tetragonal Cs2PdSe8 in #142 by r2SCAN+rVV10 -> ΔHf -0.58 eV per atom